Computed values

hexagonal CaPt3Al2 in P6/mmm by r²SCAN => density of states within about 0.2 eV of the Fermi level 0.246 states/eV per atom, Drude plasma energy (mean over directions) 5.723 eV, Drude plasma energy (in the basal plane) 3.270 eV, Drude plasma energy (along c) 8.767 eV, resistivity times mean free path, ρλ (mean over directions) 15.78 10⁻¹⁶ Ω m², resistivity times mean free path, ρλ (in the basal plane) 39.26 10⁻¹⁶ Ω m²
cubic SbRh3 in Pm-3m by HISS => density of states within about 0.2 eV of the Fermi level 0.211 states/eV per atom, mean Fermi velocity 5.174 10⁵ m/s
Zn3Al2 in I4/mmm by r²SCAN => density of states within about 0.2 eV of the Fermi level 0.262 states/eV per atom, Drude plasma energy (mean over directions) 10.94 eV, Drude plasma energy (in the basal plane) 11.20 eV, Drude plasma energy (along c) 10.40 eV, resistivity times mean free path, ρλ (mean over directions) 6.642 10⁻¹⁶ Ω m², resistivity times mean free path, ρλ (in the basal plane) 6.378 10⁻¹⁶ Ω m²
tetragonal Ag8Ga in I4/mmm by WC => density of states within about 0.2 eV of the Fermi level 0.282 states/eV per atom
tetragonal ScAsTe in P4/nmm by HSE06 => density of states within about 0.2 eV of the Fermi level 0.271 states/eV per atom
monoclinic Zr2NbC2 in C2/c, on the lattice of Ta2NbC2 by PBEsol => density of states within about 0.2 eV of the Fermi level 0.486 states/eV per atom
monoclinic HfNb2TiN2 in Pm by HSE06 => density of states within about 0.2 eV of the Fermi level 0.261 states/eV per atom
Ca2AgGa in P4/mmm by MS0 => density of states within about 0.2 eV of the Fermi level 0.613 states/eV per atom
tetragonal Ca3AlN3 in P4/mmm, +1% uniaxial strain along [001] by r²SCAN => density of states within about 0.2 eV of the Fermi level 0.250 states/eV per atom, energy relative to the unstrained cell 0.634 meV/atom, uniaxial stress, positive in tension 1.216 GPa
orthorhombic Sr2Ag in Pnnm by vdW-DF-C09 => density of states within about 0.2 eV of the Fermi level 0.600 states/eV per atom
rhombohedral Hf3S in R-3c, on the lattice of Ti3S by MS1 => density of states within about 0.2 eV of the Fermi level 0.469 states/eV per atom
tetragonal Ti4Fe in I4/m, +1.6% biaxial strain in the (001) plane by HSEsol => density of states within about 0.2 eV of the Fermi level 0.824 states/eV per atom, energy relative to the unstrained cell 7.664 meV/atom, mean in-plane stress, positive in tension 5.046 GPa
cubic ScNi4Sb in F-43m by PBEsol (remark: doubtful: the average over energy may be far from the value at the Fermi level itself, and can even change the other way) => density of states within about 0.2 eV of the Fermi level 0.982 states/eV per atom
cubic Mg2LuAg in F-43m, on the lattice of Mg2LaAg by HSEsol => density of states within about 0.2 eV of the Fermi level 0.548 states/eV per atom, mean Fermi velocity 6.727 10⁵ m/s
monoclinic PtTe5 in P2/m, +1.12% shear strain between [010] and [100] by r²SCAN+SOC => density of states within about 0.2 eV of the Fermi level 0.231 states/eV per atom, energy relative to the unstrained cell 0.384 meV/atom, shear stress 0.362 GPa
tetragonal TaW5Nb2 in I4/mmm by HSE06 => density of states within about 0.2 eV of the Fermi level 0.445 states/eV per atom
trigonal AgInTe2 in P3m1 by r²SCAN+SOC => density of states within about 0.2 eV of the Fermi level 0.115 states/eV per atom
cubic Au2TiAl in Fm-3m, on the lattice of Zr2TiAl by PBEsol+SOC => density of states within about 0.2 eV of the Fermi level 0.673 states/eV per atom
tetragonal Ir5GaAl4 in P4/mmm by LDA => density of states within about 0.2 eV of the Fermi level 0.361 states/eV per atom
tetragonal SnTi2CGe2 in I-4m2, on the lattice of SnSi2CGe2 by HSE06 => density of states within about 0.2 eV of the Fermi level 0.298 states/eV per atom
trigonal Mn6N in P-31m, +1.6% biaxial strain in the (0001) plane, other dimensions held by PBEsol => density of states within about 0.2 eV of the Fermi level 1.104 states/eV per atom, energy relative to the unstrained cell 10.88 meV/atom, mean in-plane stress, positive in tension 10.61 GPa
tetragonal Zr2TiAu in P4/mmm, -0.8% biaxial strain in the (100) plane by r²SCAN-L => density of states within about 0.2 eV of the Fermi level 0.912 states/eV per atom, mean Fermi velocity 2.549 10⁵ m/s, energy relative to the unstrained cell 1.744 meV/atom, mean in-plane stress, positive in tension -1.473 GPa
AgCu5 in P4/mmm by LDA (VWN) => density of states within about 0.2 eV of the Fermi level 0.298 states/eV per atom
4H hexagonal Ag, -1% biaxial strain in the (0001) plane by LDA => density of states within about 0.2 eV of the Fermi level 0.266 states/eV per atom, mean Fermi velocity 13.72 10⁵ m/s, mean in-plane stress, positive in tension -2.121 GPa